{"compound": "clean RuAl(110) slab", "system": "surface Ru atom (bonded to 6 Al and 4 Ru, and to 2 C and Ni of the adsorbate; 0.2 Å above the adsorbate-free surface's top heavy atom; one of 2 alike) beside intact adsorbed NiCp2, coverage 1.00 per nm²", "method": "PBEsol ΔSCF on r²SCAN+rVV10 geometries", "remark": "its lab check passed, but had no case like this; partly dissociated, with a bond stretched by over 18%", "Ru 3d5/2 binding energy shift relative to the substrate peak [eV]": 0.37}
{"compound": "acetic acid adsorbed on hydroxylated rutile SnO2(110), with 4.7 terminal OH and 4.7 bridging OH per nm²", "system": "coverage 0.78 per nm², intact", "method": "r²SCAN+rVV10", "total Bader charge summed over the adsorbate atoms, net of nuclear charge [e]": -0.02, "change in vacuum level on adsorption [eV]": -0.30}
{"compound": "zinc-blende AlP", "space_group": "F-43m", "system": "interstitial Si, charge +2, no free-carrier scattering", "method": "PBEsol (partly with r²SCAN force constants) + T-matrix and Boltzmann transport", "remark": "the same calculation in r2SCAN missed its lab check on dopants that give free carriers; the defect's scattering is probably a little low", "κph (T = 300 K, n_def = 1 × 10¹⁷ cm⁻³) [W/m-K]": 82.2, "lattice component of the thermal conductivity at 300 K with 1 × 10¹⁸ defects per cm³ [W/m-K]": 78.8, "lattice thermal conductivity κl (300 K, 1e19 defects/cm³) [W/m-K]": 64.7, "lattice contribution to the thermal conductivity at 300 K with 1 × 10²⁰ defects per cm³ [W/m-K]": 34.8, "κL at 300 K with 1 × 10²¹ defects/cm³ [W/m-K]": 13.3}
{"compound": "OH-containing amorphous SiO2 (OH/Si molar ratio 1/6, cell composition Si36O75H6)", "system": "one CO2 molecule", "method": "transition-state theory on PBE0-D3(BJ) on r²SCAN+rVV10 geometries", "remark": "not checked against measurements; the glass is a bond-switching model; may hold only below about 10^4 Pa; uncertain by an order of magnitude or more; a real film may be far more permeable; in some cells a lower path may be missing", "common logarithm of the infinite-dilution permeability in mol m⁻¹ s⁻¹ Pa⁻¹ at T = 25 °C (median of 5 supercells)": -26.3}